Within r²SCAN+rVV10, HfI4 adsorbed on a full inhibitor layer of butanethiol (bound by BuSH → C4H9* + S* + ½ H2; 2.7 per nm²) on clean W(110) (1.48 nm² cell) is found to have a closest Hf···S contact, Hf of the molecule to S of an inhibitor of 2.71 Å, a vertical position of the precursor's Hf atom relative to the topmost non-hydrogen atom of the unperturbed layer, positive above of 0.0 Å and an adsorbate net charge from Bader analysis of -0.04 e.
HfCl4 adsorbed on a full inhibitor layer of butanethiol (bound by BuSH + OH* → C4H9S* + H2O; 5.2 per nm²) on amorphous InGaZnO4 surface with an OH density of 6.9 nm⁻² (1.16 nm² cell) was studied in r²SCAN+rVV10 (remark: one patch of a glass that a learned potential made; the slab has a lower form), where its closest Hf···S contact, Hf of the molecule to S of an inhibitor equals 2.59 Å, its vertical position of the precursor's Hf atom relative to the topmost non-hydrogen atom of the unperturbed layer, positive above equals -2.2 Å and its adsorbate net charge from Bader analysis equals -0.16 e.